ZrPtS₄ (space group P2/m), -1% biaxial strain in the (100) plane by GW (G0W0 from PBEsol) => calculated smallest valence-to-conduction band gap at the same k-point 1.296 eV